DFT results

Within r2SCAN ΔSCF on r2SCAN+rVV10 geometries, a Cl atom (in Cl3W; bonded to W; one of 2 alike) of reacted WCl5 (split into Cl3W (on Al and Ru) and 2 × Cl (on Al and Ru)) on bare (110) face of RuAl (areal coverage of 1.00 per square nanometer) (remark: not checked against measurements; other products may be lower) is found to have a core-level Cl 2p3/2 binding-energy shift (relative to Cl bonded to H in gaseous HCl, after adding the adsorbate-free surface's work function) of -3.90 eV, an initial-state part of the Cl 2p3/2 shift (relative to Cl bonded to H in gaseous HCl, after adding the adsorbate-free surface's work function) of 0.14 eV and a final-state (screening) part of the Cl 2p3/2 shift (relative to Cl bonded to H in gaseous HCl, after adding the adsorbate-free surface's work function) of -4.04 eV. Within HSE06 ΔSCF on r2SCAN+rVV10 geometries, a Cl atom (bonded to Ga of the surface) of reacted Si2Cl6 (split into Cl5Si2 (on O) and Cl (on Ga)) on a-InGaZnO4 functionalized with OH at 6.9 groups/nm² (areal coverage of 0.86 per square nanometer) (remark: not checked against measurements; one small patch, and a learned potential made the glass; the surface is metastable, as it has a lower form; other products may be lower) is found to have a core-level Cl 2p3/2 binding-energy shift (relative to Cl bonded to Si in gaseous Si2Cl6) of -2.92 eV. A Cl atom (in Cl4Ta; bonded to Ta, and to Hf of the surface) of the adsorbed product of the step O-H* + TaCl5 → O-TaCl4* + HCl on monoclinic HfO2(001) hydroxylated to 7.6 bridged OH groups/nm² (areal coverage of 0.95 per square nanometer) was studied in HSE06 ΔSCF on r2SCAN+rVV10 geometries (remark: not checked against measurements; the product may have lower forms), where its core-level Cl 2p3/2 binding-energy shift (relative to Cl bonded to Ta in gaseous TaCl5, the mean over its unlike such atoms) equals -2.06 eV. Within RPBE ΔSCF on r2SCAN+rVV10 geometries, a Cl atom (bonded to Zr, and to Cu of the surface; one of 4 alike) of intact adsorbed ZrCl4 on bare Cu(111) (coverage 1.14 per nm²) (remark: not checked against measurements) is found to have a core-level Cl 2p3/2 binding-energy shift (relative to Cl bonded to Zr in gaseous ZrCl4, after adding the adsorbate-free surface's work function) of -2.83 eV. A Cl atom (bonded to Al; one of 3 alike) of intact adsorbed AlCl3 on (0001) surface of α-quartz (SiO2) with 9.7 geminal silanol groups per nm² (areal coverage of 0.70 per square nanometer) was studied in PBEsol ΔSCF on r2SCAN+rVV10 geometries (remark: not checked against measurements), where its core-level Cl 2p3/2 binding-energy shift (relative to Cl bonded to Al in gaseous AlCl3) equals -1.70 eV. Within r2SCAN ΔSCF on r2SCAN+rVV10 geometries, a Cl atom (bonded to Mo, and to Al of the surface) of intact adsorbed MoO2Cl2 on bare (10-10) face of AlN (areal coverage of 1.08 per square nanometer) (remark: not checked against measurements; partly dissociated, with a bond stretched by over 18%; at best metastable, as a reacted form is lower) is found to have a core-level Cl 2p3/2 binding-energy shift (relative to Cl bonded to Mo in gaseous MoO2Cl2) of -2.34 eV, an initial-state part of the Cl 2p3/2 shift (relative to Cl bonded to Mo in gaseous MoO2Cl2) of -1.22 eV and a final-state (screening) part of the Cl 2p3/2 shift (relative to Cl bonded to Mo in gaseous MoO2Cl2) of -1.12 eV. A Cl atom (in Cl3Hf; bonded to Hf) of the adsorbed product of the step HfCl4 → HfCl3* + Cl* on pristine wurtzite ZnO(10-10) (areal coverage of 0.75 per square nanometer) was studied in r2SCAN ΔSCF on r2SCAN+rVV10 geometries (remark: not checked against measurements; the product may have lower forms), where its core-level Cl 2p3/2 binding-energy shift (relative to Cl bonded to Hf in gaseous HfCl4) equals -1.34 eV, its initial-state part of the Cl 2p3/2 shift (relative to Cl bonded to Hf in gaseous HfCl4) equals -0.08 eV and its final-state (screening) part of the Cl 2p3/2 shift (relative to Cl bonded to Hf in gaseous HfCl4) equals -1.26 eV. Within r2SCAN ΔSCF on r2SCAN+rVV10 geometries, a Cl atom (bonded to 3 Ir of the surface) of reacted SnCl4 (split into Cl3Sn (on Ir) and Cl (on Ir)) on bare Ir(111) (coverage 0.98 per nm²) (remark: not checked against measurements; other products may be lower) is found to have a core-level Cl 2p3/2 binding-energy shift (relative to Cl bonded to Sn in gaseous SnCl4, after adding the adsorbate-free surface's work function) of -2.00 eV, an initial-state part of the Cl 2p3/2 shift (relative to Cl bonded to Sn in gaseous SnCl4, after adding the adsorbate-free surface's work function) of 1.31 eV and a final-state (screening) part of the Cl 2p3/2 shift (relative to Cl bonded to Sn in gaseous SnCl4, after adding the adsorbate-free surface's work function) of -3.31 eV. A Cl atom (bonded to Ta) of intact adsorbed TaCl5 on uncovered (110) face of molybdenum (areal coverage of 0.89 per square nanometer) was studied in PBEsol ΔSCF on r2SCAN+rVV10 geometries (remark: not checked against measurements; at best metastable, as a reacted form is lower; a charge-transfer final state, so the main line may lie higher), where its core-level Cl 2p3/2 binding-energy shift (relative to Cl bonded to Ta in gaseous TaCl5, 2.27 Å from its heavy neighbour, after adding the adsorbate-free surface's work function) equals -3.93 eV. Within PBEsol ΔSCF on r2SCAN+rVV10 geometries, a Cl atom (in Cl3Hf; bonded to Hf, and to Sn of the surface; one of 2 alike) of the adsorbed product of the step HfCl4 → HfCl3* + Cl* on bare rutile SnO2(110) (coverage 0.78 per nm²) (remark: not checked against measurements; the product may have lower forms) is found to have a core-level Cl 2p3/2 binding-energy shift (relative to Cl bonded to Hf in gaseous HfCl4) of -0.84 eV. Within r2SCAN ΔSCF on r2SCAN+rVV10 geometries, a Cl atom (in Cl3Hf; bonded to Hf, and to Zr of the surface; accepting an H bond from O) of the adsorbed product of the step O-H* + HfCl4 → O-HfCl3* + HCl on monoclinic ZrO2(001) hydroxylated to 7.5 bridged OH groups/nm² (areal coverage of 0.93 per square nanometer) (remark: not checked against measurements; the product may have lower forms) is found to have a core-level Cl 2p3/2 binding-energy shift (relative to Cl bonded to Hf in gaseous HfCl4) of -2.12 eV, an initial-state part of the Cl 2p3/2 shift (relative to Cl bonded to Hf in gaseous HfCl4) of -0.86 eV and a final-state (screening) part of the Cl 2p3/2 shift (relative to Cl bonded to Hf in gaseous HfCl4) of -1.26 eV. Within r2SCAN ΔSCF on r2SCAN+rVV10 geometries, a Cl atom (bonded to Ta) of intact adsorbed TaCl5 on bare Ru(0001) (coverage 0.99 per nm²) (remark: not checked against measurements; a charge-transfer final state, so the main line may lie higher) is found to have a core-level Cl 2p3/2 binding-energy shift (relative to Cl bonded to Ta in gaseous TaCl5, 2.27 Å from its heavy neighbour, after adding the adsorbate-free surface's work function) of -3.47 eV and a final-state (screening) part of the Cl 2p3/2 shift (relative to Cl bonded to Ta in gaseous TaCl5, 2.27 Å from its heavy neighbour, after adding the adsorbate-free surface's work function) of -2.00 eV. A Cl atom (in AlCl2; bonded to Al; one of 2 alike) of the adsorbed product of the step Si-H* + AlCl3 → Si-AlCl2* + HCl on Si(100)-(2×1), with one H on each dimer atom (coverage 0.85 per nm²) was studied in HSE06 ΔSCF on r2SCAN+rVV10 geometries (remark: not checked against measurements; the product may have lower forms), where its core-level Cl 2p3/2 binding-energy shift (relative to Cl bonded to Al in gaseous AlCl3) equals -2.21 eV. A Cl atom (in ClMoO2; bonded to Mo) of the adsorbed product of the step O-H* + MoO2Cl2 → O-MoO2Cl* + HCl on dimer-reconstructed Si0.5Ge0.5(100) bearing OH on Si and H on Ge in all dimers, in an alternating left-right pattern along the row (areal coverage of 0.82 per square nanometer) was studied in PBEsol ΔSCF on r2SCAN+rVV10 geometries (remark: not checked against measurements; one random arrangement of the alloy; the product may have lower forms; less sure, as electrons probably drifted into a level that the hole pulls down), where its core-level Cl 2p3/2 binding-energy shift (relative to Cl bonded to Mo in gaseous MoO2Cl2) equals -2.33 eV. A Cl atom (bonded to Ge of the surface) of reacted BCl3 (split into BCl2 (on Ge) and Cl (on Ge)) on clean Ge(100)-p(2×2) surface with asymmetric dimers (areal coverage of 0.78 per square nanometer) was studied in PBEsol ΔSCF on r2SCAN+rVV10 geometries (remark: not checked against measurements; other products may be lower), where its core-level Cl 2p3/2 binding-energy shift (relative to Cl bonded to B in gaseous BCl3) equals -3.80 eV. Within r2SCAN ΔSCF on r2SCAN+rVV10 geometries, a Cl atom (in Cl3MoO; bonded to Mo, and to Co of the surface; one of 2 alike) of the adsorbed product of the step MoOCl4 → MoOCl3* + Cl* on bare Co(0001) (coverage 1.19 per nm²) (remark: not checked against measurements; the product may have lower forms) is found to have a core-level Cl 2p3/2 binding-energy shift (relative to Cl bonded to Mo in gaseous MoOCl4, after adding the adsorbate-free surface's work function) of -2.32 eV, an initial-state part of the Cl 2p3/2 shift (relative to Cl bonded to Mo in gaseous MoOCl4, after adding the adsorbate-free surface's work function) of -0.10 eV and a final-state (screening) part of the Cl 2p3/2 shift (relative to Cl bonded to Mo in gaseous MoOCl4, after adding the adsorbate-free surface's work function) of -2.22 eV. Within HSE06 ΔSCF on r2SCAN+rVV10 geometries, a Cl atom (in Cl3Hf; bonded to Hf, and to Ga of the surface; one of 2 alike) of the adsorbed product of the step HfCl4 → HfCl3* + Cl* on bare β-Ga2O3(010) (coverage 0.73 per nm²) (remark: not checked against measurements; the surface is metastable, as it has a lower form; the product may have lower forms) is found to have a core-level Cl 2p3/2 binding-energy shift (relative to Cl bonded to Hf in gaseous HfCl4) of -0.79 eV. Within PBEsol ΔSCF on r2SCAN+rVV10 geometries, a Cl atom (bonded to 3 W of the surface; one of 3 alike) of reacted Si2Cl6 (split into ClSi (on W), Cl2Si (on W) and 3 × Cl (on W)) on uncovered (110) face of tungsten (areal coverage of 0.88 per square nanometer) (remark: not checked against measurements; other products may be lower) is found to have a core-level Cl 2p3/2 binding-energy shift (relative to Cl bonded to Si in gaseous Si2Cl6, after adding the adsorbate-free surface's work function) of -1.81 eV. A Cl atom (in Cl4H2NSi2; bonded to Si; Cl-Si 2.09 Å) of the adsorbed product of the step N-Si(SiCl3)Cl2* + NH3 → N-Si(SiCl3)Cl(NH2)* + HCl (earlier: Si2Cl6 binds at N-H and loses Cl as HCl; SiCl3 = trichlorosilyl) on (0001)-oriented β-Si3N4 with surface concentrations of 6.0 × 10¹⁴ NH2/cm² and 6.0 × 10¹⁴ NH/cm² (areal coverage of 0.67 per square nanometer) was studied in r2SCAN ΔSCF on r2SCAN+rVV10 geometries (remark: not checked against measurements; the product may have lower forms), where its core-level Cl 2p3/2 binding-energy shift (relative to Cl bonded to Si in gaseous Si2Cl6) equals -2.68 eV, its initial-state part of the Cl 2p3/2 shift (relative to Cl bonded to Si in gaseous Si2Cl6) equals -1.72 eV and its final-state (screening) part of the Cl 2p3/2 shift (relative to Cl bonded to Si in gaseous Si2Cl6) equals -0.96 eV. Within RPBE ΔSCF on r2SCAN+rVV10 geometries, a Cl atom (in Cl2HSi; bonded to Si, and to Ti of the surface; one of 2 alike) of reacted SiHCl3 (split into Cl2HSi (on Ti) and Cl (on Ti)) on bare (100) face of TiN (areal coverage of 0.86 per square nanometer) (remark: not checked against measurements; other products may be lower) is found to have a core-level Cl 2p3/2 binding-energy shift (relative to Cl bonded to Si in gaseous SiHCl3, after adding the adsorbate-free surface's work function) of -4.13 eV. A Cl atom (in Cl4Si2; bonded to Si; one of 2 alike) of reacted Si2Cl6 (split into Cl4Si2 (on Ni and Si) and 2 × Cl (on Si)) on clean NiSi(010) (Pnma setting, b the shortest axis) (areal coverage of 0.89 per square nanometer) was studied in PBEsol ΔSCF on r2SCAN+rVV10 geometries (remark: not checked against measurements; the thin slab distorts; the surface is metastable, as it has a lower form; other products may be lower), where its core-level Cl 2p3/2 binding-energy shift (relative to Cl bonded to Si in gaseous Si2Cl6, after adding the adsorbate-free surface's work function) equals -2.77 eV. A Cl atom (bonded to Ta) of intact adsorbed TaCl5 on a-Al2O3 functionalized with OH at 7.2 groups/nm² (areal coverage of 0.90 per square nanometer) was studied in PBEsol ΔSCF on r2SCAN+rVV10 geometries (remark: not checked against measurements; one small patch, and a learned potential made the glass; the surface is metastable, as it has a lower form; a bond of the surface opens), where its core-level Cl 2p3/2 binding-energy shift (relative to Cl bonded to Ta in gaseous TaCl5, 2.27 Å from its heavy neighbour) equals -3.48 eV. A Cl atom (bonded to Ti; Cl-Ti 2.22 Å) of intact adsorbed TiCl4 on uncovered (111) face of CoSi2 with a terminal silicon–cobalt–silicon trilayer (areal coverage of 0.91 per square nanometer) was studied in r2SCAN ΔSCF on r2SCAN+rVV10 geometries (remark: not checked against measurements; at best metastable, as a reacted form is lower), where its core-level Cl 2p3/2 binding-energy shift (relative to Cl bonded to Ti in gaseous TiCl4, after adding the adsorbate-free surface's work function) equals -2.59 eV, its initial-state part of the Cl 2p3/2 shift (relative to Cl bonded to Ti in gaseous TiCl4, after adding the adsorbate-free surface's work function) equals -0.33 eV and its final-state (screening) part of the Cl 2p3/2 shift (relative to Cl bonded to Ti in gaseous TiCl4, after adding the adsorbate-free surface's work function) equals -2.26 eV. A Cl atom (bonded to Al of the surface) of reacted SiCl4 (split into Cl3Si (on Al) and Cl (on Al)) on uncovered (111) face of aluminum (areal coverage of 0.91 per square nanometer) was studied in RPBE ΔSCF on r2SCAN+rVV10 geometries (remark: not checked against measurements; other products may be lower), where its core-level Cl 2p3/2 binding-energy shift (relative to Cl bonded to Si in gaseous SiCl4, after adding the adsorbate-free surface's work function) equals -4.56 eV. A Cl atom (bonded to Si; one of 2 alike) of intact adsorbed SiH2Cl2 on bare NiAl(110) (coverage 1.08 per nm²) was studied in r2SCAN ΔSCF on r2SCAN+rVV10 geometries (remark: not checked against measurements; partly dissociated, with a bond stretched by over 18%), where its core-level Cl 2p3/2 binding-energy shift (relative to Cl bonded to Si in gaseous SiH2Cl2, after adding the adsorbate-free surface's work function) equals -2.44 eV, its initial-state part of the Cl 2p3/2 shift (relative to Cl bonded to Si in gaseous SiH2Cl2, after adding the adsorbate-free surface's work function) equals 0.12 eV and its final-state (screening) part of the Cl 2p3/2 shift (relative to Cl bonded to Si in gaseous SiH2Cl2, after adding the adsorbate-free surface's work function) equals -2.56 eV. Within PBEsol ΔSCF on r2SCAN+rVV10 geometries, a Cl atom (bonded to Si, and to Ti of the surface; one of 2 alike) of intact adsorbed SiCl4 on clean (001) face of TiSi2 in the C54 structure (areal coverage of 0.64 per square nanometer) (remark: not checked against measurements; the thin slab distorts; the surface is metastable, as it has a lower form; at best metastable, as a reacted form is lower) is found to have a core-level Cl 2p3/2 binding-energy shift (relative to Cl bonded to Si in gaseous SiCl4, after adding the adsorbate-free surface's work function) of -1.98 eV.